DFT-r2SCAN predicts that Cu substituting for Ru at the Σ3 (111)[1-10] symmetric tilt grain boundary in CsCl-type RuAl (substituting for Ru 1.2 Å from the boundary plane, one solute atom per 0.62 nm²) (remark: not checked against measurements) has an E_seg relative to a substitutional site in bulk RuAl (negative if bound) of 0.17 eV.